First-principles data

With DFT (PBEsol), we obtain for the band of the Si-Cl stretch of Cl bonded to Si (mixed with the Si-Si stretch of Si bonded to three Cl and Si; one mode per cell) at the reacting site after the step SiCl2(g) + Cl* → SiCl3* (at a surface Si atom) on chlorine-terminated Si(001) 2×1 surface (2.4 nm² surface cell) (remark: the product may have lower forms) a harmonic frequency of 523 1/cm. Calculations on the band of the Si-O stretch of OH bonded to Si (mixed with the motion of the slab's own bonds; bend of OH bonded to Si; the higher in wavenumber of 2 such; one mode per cell) at the reacting site after the step O-H* + O-SiH3* → (O)2SiH2* + H2 (earlier: SiH3(NiPr2) binds at O-H and loses NiPr2 as HNiPr2) on amorphous SiO2 with a surface OH density of 4.1 nm⁻² (1.5 nm² surface cell) with rev-vdW-DF2 (remark: such values missed their lab check in r2SCAN+rVV10; one small patch, and a learned potential made the glass; the product may have lower forms) yield a harmonic frequency of 996 1/cm.